According to ωB97X-D3(BJ), gaseous InMe(OMe) (name: methoxo(methyl)indium) has a centre-to-ligand In–C distance of 2.189 Å, a r(In-O) of 2.003 Å and a bond angle ∠(C–In–O) of 110 deg. At the ωB97X-D3(BJ) level, gaseous InMe2(hfac)⁻ (doublet, anion of: (hexafluoroacetylacetonato)dimethylindium) shows a centre-to-ligand In–C distance of 2.155 Å, a centre-to-ligand In–O distance of 2.110 Å, a C–In–C angle of 129 deg, a narrowest C–In–O angle of 107 deg, a maximum bond angle θ(C-In-O) of 108 deg and an O–In–O angle of 92 deg. At the ωB97X-D3(BJ) level, gaseous InEtCl⁻ (singlet, anion of: chloro(ethyl)indium) shows a centre-to-ligand In–C distance of 2.271 Å, a r(In-Cl) of 2.575 Å and a bond angle ∠(C–In–Cl) of 91 deg. According to ωB97X-D3(BJ), the gas-phase ligand-exchange reaction In(CH3)3 + SiH(CH3)3 → InH(CH3)2 + Si(CH3)4 has a length of the reacting In–C bond in the first reactant of 2.15 Å, a Mayer's bond order for the reacting indium-carbon bond in the first-listed reactant of 1.03, a Hirshfeld stockholder charge of the first reactant's indium atom of 0.60 e, a r(Si-H) for the reacting bond of reactant 2 of 1.49 Å, a Mayer bond order (MBO) of the reactive Si–H bond in the second reactant of 0.94 and a Hirshfeld charge on Si in the second reactant of 0.36 e. At the ωB97X-D3(BJ) level, gaseous InMe(NH2)⁺ (singlet, cation of: amido(methyl)indium) shows a r(In-C) of 2.071 Å, a r(In-N) of 1.932 Å and a bond angle ∠(C–In–N) of 176 deg. At the ωB97X-D3(BJ) level, the gas-phase ligand exchange InCp + Al(CH3)3 → In(CH3) + Al(CH3)2Cp shows a length of the reacting In–C bond in the first reactant of 2.59 Å, a Mayer's bond order for the reacting indium-carbon bond in the first-listed reactant of 1.35, a Hirshfeld stockholder charge of the first reactant's indium atom of 0.23 e, a r(Al-C) for the reacting bond of reactant 2 of 1.96 Å, a Mayer bond order (MBO) of the reactive Al–C bond in the second reactant of 1.05 and a Hirshfeld charge on Al in the second reactant of 0.59 e. At the PBE0-D3(BJ) level, gaseous In(iBu)Cl2 shows an interatomic distance between the central indium atom and the carbon atom of the ligand of 2.149 Å, an interatomic distance between the central indium atom and the chlorine atom of the ligand of 2.332 Å, an intrinsic atomic orbital partial charge on the central indium of 0.95 e and a Bader charge of the central In atom of 1.43 e. At the PBE0-D3(BJ) level, gaseous InMe2I shows an interatomic distance between the central indium atom and the carbon atom of the ligand of 2.139 Å, an interatomic distance between the central indium atom and the iodine atom of the ligand of 2.706 Å, an intrinsic atomic orbital partial charge on the central indium of 0.86 e and a Bader charge of the central In atom of 1.21 e. At the ωB97X-D3(BJ) level, the reactant complex (RC) for the ligand-exchange reaction In(CH3)3 + Al(CH3)2Cl → In(CH3)2Cl + Al(CH3)3 in the gas phase (singlet state) shows a r_In–C (bond cleaved in the reaction) of 2.41 Å, a Mayer bond index of the In-C bond that the reaction cleaves of 0.42, a r_Al–Cl (bond cleaved in the reaction) of 2.15 Å, a Mayer bond index of the Al-Cl bond that the reaction cleaves of 1.09, a r_In–Cl (bond formed during the reaction) of 3.89 Å and a Mayer bond index of the In-Cl bond that the reaction creates of 0.00. At the ωB97X-D3(BJ) level, gaseous InMe(OMe)⁻ (singlet, anion of: methoxo(methyl)indium) shows a centre-to-ligand In–C distance of 2.292 Å, a r(In-O) of 2.132 Å and a bond angle ∠(C–In–O) of 95 deg. At the ωB97X-D3(BJ) level, gaseous InMe(SMe) (name: (methanethiolato)(methyl)indium) shows a centre-to-ligand In–C distance of 2.179 Å, a r(In-S) of 2.396 Å and a bond angle ∠(C–In–S) of 115 deg. According to ωB97X-D3(BJ), gaseous InMe3(thf) (name: trimethyl(tetrahydrofuran)indium) has a centre-to-ligand In–C distance of 2.160 Å, a r(In-O) of 2.388 Å, a min ∠C-In-C of 118 deg, a largest angle subtended at In by two C atoms of 120 deg, a narrowest C–In–O angle of 94 deg and a maximum bond angle θ(C-In-O) of 96 deg.